crystal  symmetry  system  method  remark  surface energy [J/m2]
BaBiO$_2$(NO$_3$)  Cm, monoclinic  (010) slab  r2SCAN meta-GGA  perhaps lowered by a distortion  1.12